HSE predicts that interstitial Mo in α-Al2O3 (R-3c) (charge +1, spin 1/2, about Ci symmetry) has a N↑ − N↓ summed over all Al atoms of 0.03 electrons, a N↑ − N↓ summed over all Mo atoms of 0.76 electrons and a N↑ − N↓ summed over all O atoms of 0.21 electrons.
r2SCAN on HSE06 geometries predicts that a Zn atom occupying an Al lattice site paired with a Li atom occupying an Al lattice site in wurtzite aluminum nitride (#186) (charge 0, spin 3/2, about Cs symmetry) has a N↑ − N↓ summed over all Al atoms of 0.00 electrons, a N↑ − N↓ summed over all Li atoms of 0.10 electrons, a N↑ − N↓ summed over all N atoms of 2.85 electrons and a N↑ − N↓ summed over all Zn atoms of 0.05 electrons.